DFT results

DFT-r2SCAN predicts that MgBe2Sb2 (space group P-3m1, No. 164) has a density of 4.674 g/cc, a ⟨dNN⟩ of 2.603 Å, an a-axis length of 4.099 Å, a c lattice constant of 6.981 Å and a mean distance between the antimony site and the 4 closest atoms of 2.515 Å.
rVV10 gives CrGa2Se4 (space group P-3m1) (on the lattice of CrGa2S4) a lowest optical phonon frequency at Γ (imaginary shown as negative) of 18.39 cm^-1.
DFT-r2SCAN gives RhCu7 (space group P4/mmm, No. 123) a density of 9.643 g/cc, a ⟨dNN⟩ of 2.529 Å, an a-axis length of 3.621 Å, a c lattice constant of 7.194 Å and a mean distance between the rhodium site and the 12 closest atoms of 2.577 Å.
MS-B86bl gives BiSbNb2O8 (space group I-4, No. 82) (remark: doubtful: the cell and its end members may not have kept one structure) a formation energy referenced to the I41/a phases of BiNbO4 and SbNbO4 of 2.499 meV/atom.